compound	symmetry	case	functional	remark	result
trigonal ordered In₀.₅Ga₀.₅P	P3m1, no. 156	uniaxially strained by -2.25% along [1-100]	GGA-PBEsol	-	V/N 22.4 A^3/atom
tetragonal ordered HgSn₀.₅Si₀.₅Bi₂	I-4, no. 82	-	MACE-MPA-0 (machine-learned potential)	-	E_form 0.21 eV per atom
orthorhombic Cr2 Ni3 P3 Pd1	Amm2, no. 38	-	TPSS	doubtful: it includes the strain energy of another functional's geometry	E_form -0.50 eV per atom
Ba4AsSe2Br	P2/m	on the lattice of Ba4AsSe2Cl	HSE	-	calculated energy band gap 1.08 eV